Computed values

Task: estimate the r2SCAN+rVV10 result for the reaction SiH2Cl2 → SiH2Cl* + Cl* (dissociative adsorption) on anatase TiO2(101) without adsorbates (1.16 nm² cell) (remark: not checked against measurements).
Answer: E(pre-reaction complex) − E(surface) − E(gas-phase reactant) -0.75 eV and ΔE_rxn relative to the separated reactants, best site found -1.55 eV

Q: What does rev-vdW-DF2//r2SCAN+rVV10 give for the ligand transfer F* + Hacac → acac* + HF, which hands acac to a top Al atom (originally bonded to 5 F) on alpha-AlF3(11-20) (1.39 nm² cell) (remark: not checked against measurements)?
A: The E_ads of the reactant prior to reaction (more negative = stronger binding) is -2.12 eV, the ΔE_rxn (separated reactants → adsorbed products, before desorption) is -2.15 eV and the energy change of reaction at infinite separation of reactants and products, using the lowest-energy form of the surface found is -1.31 eV.